| Compound | Symmetry | Functional | Heat of formation [eV per atom] |
|---|---|---|---|
| Dy(SO4)F | Pnma | DFT-r2SCAN | -2.77 |
| YPtGe | Imm2, #44 | DFT-r2SCAN | -1.24 |
| Pu3F8 | Pm-3m | r²SCAN+U | -4.01 |
| C24H24N4O4Si | P-1 | r²SCAN+rVV10 | -0.22 |
| TiNiPdAl | F$\bar{4}$3m, #216 | DFT-r2SCAN | -0.66 |
| Ti$_3$Mn$_2$In | P4/mmm, #123 | DFT-r2SCAN | -0.17 |
| Na2Ba2B10O17(OH)2 | C2 | DFT-r2SCAN | -2.60 |
| MoRuP$_2$ | P6$_3$/mmc, #194 | DFT-r2SCAN | -0.57 |